Calculated properties

[r²SCAN+D3(BJ)] VO2At (space group Cmcm), at the lattice parameters of TaO2At (remark: without LO-TO splitting): highest optical phonon frequency at Γ = 630 cm^-1
[MACE-MPA-0 (machine-learned potential)] intermetallic LaFeGa5 (space group P4/mmm) (remark: not the ground state): bulk elastic modulus = 72 GPa
[HSE12s] LaMo2Si2C (space group P4/mmm): density of states within about 0.2 eV of the Fermi energy = 0.327 states/eV per atom
[PET-OMAD-S (machine-learned potential)] intermetallic RuCuAl6 (space group Fm-3m): volume = 14 Å³/atom
[DFT (LDA)] Rb3NbSeTe3 (space group R3m): calculated band gap = 1.1 eV
[PET-OMAD-S (machine-learned potential)] Lu4SnC2Sb (space group P-6m2): modulus of rigidity (Hill average) = 52.25 GPa, polycrystalline Young's modulus (Hill) = 129.9 GPa, elastic constant C11 = 153.1 GPa, elastic constant C12 = 47.33 GPa, elastic constant C13 = 50.21 GPa, elastic constant C33 = 156.3 GPa
[PET-MAD-S 1.6 (machine-learned potential)] Y3ScAl4Ge4 (yttrium scandium aluminum germanide) (space group Cm): aggregate shear-wave velocity V_S = 3.308 km/s, Debye temperature from elastic constants = 403.9 K
[PET-OMat-S (machine-learned potential)] intermetallic TaCuAl (space group P4/nmm): modulus of rigidity (Hill average) = 27.38 GPa, polycrystalline Young's modulus (Hill) = 76.87 GPa, elastic constant C11 = 145.6 GPa, elastic constant C12 = 137.6 GPa, elastic constant C13 = 105.1 GPa, elastic constant C33 = 218.6 GPa
[hybrid DFT (HSE06)] intermetallic NbPt (space group P4/mmm), at the lattice parameters of NbRh: calculated band gap = 0.0 eV [lab value: unstrained NbPt (phase not stated): band gap 0 eV (a metal, no gap)]
[r²SCAN+SOC] intermetallic BaSrAu (space group P2/m): density of states within about 0.4 eV of the Fermi energy = 0.814 states/eV per atom
[DFT (r2SCAN)] Y2CoCuC (space group P4/mmm), on the lattice of Y2CoPdC: net magnetic moment μ = 0.0 μB per atom
[DFT (r2SCAN)] KRbMg3GeP4 (space group P2), -1.2% strain applied along the [001] axis: energy difference ΔE with respect to the unstrained lattice = 0.349 meV/atom, uniaxial stress (tension positive) = -0.375 GPa